{"compound": "β-lead dioxide", "space_group": "No. 136", "system": "+0.8% uniaxial strain parallel to [110]", "method": "PBE", "remark": "doubtful", "lowest optical phonon at the zone centre (negative if imaginary) [cm⁻¹]": 37.41}